Computed values

## CoPbF4 [C2/m]
optPBE-vdW results
largest spin moment on one atom: 2.673 μB

## Co2PdCu2 [C2/m], spins up-up-down
PBEsol results
largest spin moment on one atom: 1.511 μB
density of states within about 0.4 eV of the Fermi level: 1.180 states/eV per atom
spin polarisation near the Fermi level: -9.73 %